Simulation summary

Task: estimate the AM05 result for a neutral Cu vacancy (site 2 of 2) in MgCu2P2O8 in P1 (26-atom cell, from the pure elements) (remark: doubtful: it includes the strain energy of another functional's geometry).
Answer: formation enthalpy 2.33 eV

Task: estimate the PBEsol result for a neutral Ni antisite on the Co site in CoCuNiSi in F$\bar{4}$3m (supercell size: 32 atoms, reference: pure elements).
Answer: formation enthalpy -0.12 eV

Task: estimate the LDA result for a neutral missing Rh atom in PdRhV$_6$ in Pm$\bar{3}$ (supercell size: 32 atoms, reference: pure elements) (remark: doubtful: it includes the strain energy of another functional's geometry).
Answer: formation enthalpy 4.99 eV

Q: What does r2SCAN+D3(BJ) give for a neutral Ge antisite on the Mo site in GeMoSi$_3$W in P4/mmm (supercell size: 48 atoms, reference: pure elements)?
A: The formation enthalpy is 6.00 eV.

Task: estimate the PBEsol result for a neutral missing O atom in La$_3$O$_6$Y in P$\bar{6}$m2 (supercell size: 30 atoms, reference: pure elements).
Answer: formation enthalpy 5.81 eV

Task: estimate the HSE06 result for a neutral missing In atom (site 1 of 3) in Ca$_2$CoIn$_8$ in P4/mmm (supercell size: 33 atoms, reference: pure elements) (remark: doubtful: it includes the strain energy of another functional's geometry).
Answer: formation enthalpy 0.80 eV

Q: What does PBEsol give for the neutral N interstitial in Si$_6$Ta$_5$V$_5$ in Amm2 (supercell size: 32 atoms, reference: pure elements)?
A: The formation enthalpy is -3.68 eV.

Task: estimate the HSE06 result for a neutral Cu antisite on the Pd site in Al$_2$CuPd in P4/mmm (supercell size: 32 atoms, reference: pure elements) (remark: doubtful: it includes the strain energy of another functional's geometry).
Answer: formation enthalpy 1.80 eV

Q: What does HSE06+D3(BJ) give for a neutral missing S atom (site 2 of 5) in ordered Hf$_{0.8}$Zr$_{0.2}$S$_2$ in P$\bar{3}$m1 (supercell size: 60 atoms, reference: pure elements) (remark: doubtful: it includes the strain energy of another functional's geometry)?
A: The formation enthalpy is 5.01 eV.

Task: estimate the HSE06 result for a neutral Se-on-Ta antisite in TaSe4 in C2/c (30-atom cell, Se-rich) (remark: doubtful: it includes the strain energy of another functional's geometry).
Answer: formation enthalpy 2.73 eV

Task: estimate the r2SCAN+SOC result for a neutral missing Sr atom in Ga$_2$Rh$_2$Sr in I4/mmm (supercell size: 25 atoms, reference: pure elements) (remark: doubtful: it includes the strain energy of another functional's geometry).
Answer: formation enthalpy 3.79 eV

Q: What does r2SCAN+rVV10 give for a neutral H interstitial in La2Ir4AlSn3 in P-4m2 (30-atom cell, from the pure elements) (remark: doubtful: it includes the strain energy of another functional's geometry)?
A: The formation enthalpy is -0.37 eV.

Q: What does r2SCAN give for a neutral missing As atom (site 3 of 4) in Al$_5$As$_4$InP$_2$ in P1 (supercell size: 24 atoms, reference: pure elements)?
A: The formation enthalpy is 3.93 eV.

Q: What does r2SCAN give for the neutral C interstitial in Hf$_3$ScZn$_8$ in P3m1 (supercell size: 36 atoms, reference: pure elements)?
A: The formation enthalpy is 0.94 eV.

Task: estimate the PBEsol result for a neutral missing Sc atom in FeS$_4$Sc$_2$ in I4$_1$/amd (supercell size: 28 atoms, reference: pure elements).
Answer: formation enthalpy 5.80 eV

Task: estimate the HSE06 result for the neutral N interstitial in Au$_{11}$BaZn in P$\bar{1}$ (supercell size: 26 atoms, reference: pure elements) (remark: doubtful: it includes the strain energy of another functional's geometry).
Answer: formation enthalpy 3.06 eV

Task: estimate the HSE06 result for a neutral H interstitial in Y5Ge3 in Fmmm (32-atom cell, Y-rich) (remark: doubtful: it includes the strain energy of another functional's geometry).
Answer: formation enthalpy -1.11 eV

Q: What does r2SCAN give for a neutral Pd vacancy in Fe3PtPd2 in Pmmm (36-atom cell, from the pure elements)?
A: The formation enthalpy is 2.10 eV.

Q: What does SevenNet-l3i5 (machine-learned potential) give for a neutral Cl antisite on the Br site (site 2 of 2) in Br$_5$ClCs$_2$Ir in I4mm (supercell size: 36 atoms, reference: pure elements)?
A: The formation enthalpy is -0.23 eV.

Task: estimate the HSE06 result for a neutral missing N atom (site 3 of 6) in InN$_6$Sc$_4$Y in P3m1 (supercell size: 36 atoms, reference: pure elements) (remark: doubtful: it includes the strain energy of another functional's geometry).
Answer: formation enthalpy 3.85 eV

Task: estimate the optB88-vdW result for a neutral missing Pt atom (site 1 of 2) in Pt$_2$S$_8$SnTi in P3m1 (supercell size: 36 atoms, reference: pure elements) (remark: doubtful: it includes the strain energy of another functional's geometry).
Answer: formation enthalpy 4.33 eV

Q: What does r2SCAN give for a neutral Pt antisite on the Mn site in Cu$_5$MnPt$_2$ in Pbam (supercell size: 32 atoms, reference: pure elements)?
A: The formation enthalpy is 0.77 eV.

Q: What does revTPSS give for a neutral Y antisite on the Hf site in HfSbY in P4/nmm (supercell size: 24 atoms, reference: pure elements) (remark: doubtful: it includes the strain energy of another functional's geometry)?
A: The formation enthalpy is -0.03 eV.

Task: estimate the PBEsol result for a neutral missing Ir atom (site 3 of 3) in Ir$_7$Mn in I4/mmm (Ir-rich limit, 32-atom supercell).
Answer: formation enthalpy 2.10 eV

Q: What does PET-OMat-S (machine-learned potential) give for a neutral missing Al atom (site 1 of 2) in Al$_3$As$_2$InP$_2$ in Amm2 (supercell size: 32 atoms, reference: pure elements)?
A: The formation enthalpy is 3.08 eV.

Task: estimate the PBEsol result for a neutral Ti vacancy in ZrTi2In5 in I4/mmm (32-atom cell, from the pure elements).
Answer: formation enthalpy 1.14 eV

Task: estimate the MACE-MPA-0 (machine-learned potential) result for a neutral Te antisite on the Hg site in HgKNaTe$_2$ in I$\bar{4}$m2 (supercell size: 25 atoms, reference: pure elements).
Answer: formation enthalpy 0.57 eV

Q: What does r2SCAN give for a neutral missing Ru atom (site 2 of 2) in AlBiO$_6$Ru$_2$ in R3 (supercell size: 40 atoms, reference: pure elements)?
A: The formation enthalpy is -1.71 eV.

Task: estimate the r2SCAN result for a neutral Sn antisite on the Te site in AgSe$_3$Sn$_2$Te in R$\bar{3}$m (supercell size: 28 atoms, reference: pure elements).
Answer: formation enthalpy 0.74 eV

Task: estimate the optB86b-vdW result for a neutral O interstitial in Ge4STe3 in Cm (32-atom cell, from the pure elements) (remark: doubtful: it includes the strain energy of another functional's geometry).
Answer: formation enthalpy -0.87 eV

Q: What does PET-MAD-S 1.6 (machine-learned potential) give for a neutral Sn antisite on the Zr site in CuSnZr in P31m (supercell size: 27 atoms, reference: pure elements)?
A: The formation enthalpy is 1.87 eV.

Q: What does MACE-MPA-0 (machine-learned potential) give for a neutral Sc antisite on the Hf site in Co$_4$Hf$_2$ScSi$_4$ in C2/m (supercell size: 33 atoms, reference: pure elements)?
A: The formation enthalpy is 0.17 eV.